PBE+D3(BJ) gives La_Ta in tantalum nickel sulfide (Ta2NiS5) (No. 63) (dopant: La, 25%) (remark: doubtful) a net spin moment of the cell of 0.190 μB and a largest spin moment on one atom of 0.060 μB. LDA gives C_N (site 3 of 8) in ordered Ge1.5Si1.5N4 (No. 6) (on 1 of 16 sublattice sites) a net spin moment of the cell of 1 μB and a largest spin moment on one atom of 0.384 μB. r2SCAN+rVV10 predicts that a neutral Al vacancy (site 1 of 3) in Na7Al3O8 (P-1) (36-atom cell) has a net spin moment of the cell of 3 μB and a largest spin moment on one atom of 0.846 μB. PBE gives a neutral Cu-on-Zn antisite in Cu2ZnO4 (Fddd) (28-atom cell) a net spin moment of the cell of 1 μB and a largest spin moment on one atom of 0.408 μB. PBE+D3 predicts that Ga substituting for Si (site 3 of 3) in SiO2 (C2) (1 in 8) has a net spin moment of the cell of 1 μB and a largest spin moment on one atom of 0.173 μB. PBE predicts that Ga substituting for Ge (site 2 of 2) in MgZnGe2O6 (R3) (12.5% Ga) has a net spin moment of the cell of 0.998 μB and a largest spin moment on one atom of 0.076 μB. PBE predicts that Sn_Ga in ordered AgIn0.5Ga0.5Te2 (No. 82) (on 1 of 5 sublattice sites) (remark: doubtful) has a net spin moment of the cell of 0.247 μB and a largest spin moment on one atom of 0.032 μB. PBE predicts that V_Al^0 (site 1 of 2) in indium aluminum nitride (InAl2N3) (No. 36) (24 atoms/cell) has a net spin moment of the cell of 2.928 μB and a largest spin moment on one atom of 0.238 μB.